DFT results

Hf2TiPt4Sb4 [I-42m] | r2SCAN meta-GGA | energy above hull (E_hull) 4 meV/atom | cohesive energy 5.50 eV/atom | crystal density 11.28 g/cm3 | SOC-corrected formation energy -0.918 eV/atom